At the DFT-HSE06 level, KBa2Mn2As3 (potassium barium manganese arsenide) (Cmcm) shows a calculated energy gap of 1.3 eV.

According to DFT-r2SCAN, BaY2S4 (barium yttrium sulfide) (Cmcm) has a calculated energy gap of 1.7 eV.